PBE+D3(BJ) predicts that GeSe2 [P-3m1] has an electronic density of states near the Fermi level (within about 0.2 eV) of 0.282 states/eV per atom, a directionally averaged bare plasma frequency of 1.981 eV, an intraband plasma energy for polarisation parallel to the basal plane of 2.070 eV, an unscreened plasma frequency along c of 1.790 eV, a bulk resistivity × MFP, directional mean of 44.75 10⁻¹⁶ Ω m² and a basal-plane ρλ of 43.83 10⁻¹⁶ Ω m². r²SCAN gives body-centered cubic Nb a bulk modulus of 172 GPa. When it is measured, the bulk modulus is 170.2 GPa (298 K, isothermal). PBE predicts that Y6Mn14Fe9 [Fm-3m] has a largest single-site spin moment (m_max) of 2.190 μ_B. PBEsol predicts that ordered Ge1.5Si1.5N4 [C2] (-1.5% [001] uniaxial strain) has an effective mass of electrons of 0.38 m₀.